r2SCAN run on Gd5Ru2 (space group C2/c, no. 15) finished: G = 22.5 GPa, modulus of elasticity in tension = 59.9 GPa, Poisson ratio (ν) = 0.33, crystal density = 8.81 g/cm^3, bulk modulus B = 59.2 GPa, elastic anisotropy (universal index) = 0.32
r2SCAN+rVV10 run on Cs2O2 (space group Immm, no. 71) finished: G = 6.4 GPa, modulus of elasticity in tension = 17.8 GPa, Poisson ratio (ν) = 0.40, crystal density = 4.86 g/cm^3, bulk modulus B = 28.4 GPa, elastic anisotropy (universal index) = 11; vs experimental value: density 4.74 g/cm³ (powder, X-ray density)
r2SCAN run on La2PdPtGe4 (space group Amm2) finished: G = 45.5 GPa, modulus of elasticity in tension = 119 GPa, Poisson ratio (ν) = 0.30, crystal density = 8.52 g/cm^3, bulk modulus B = 100 GPa, elastic anisotropy (universal index) = 0.14
r2SCAN run on Ti2FePdBi2 (space group I-42d, no. 122) finished: G = 42.0 GPa, modulus of elasticity in tension = 109 GPa, Poisson ratio (ν) = 0.30, crystal density = 9.38 g/cm^3, bulk modulus B = 91.8 GPa, elastic anisotropy (universal index) = 0.05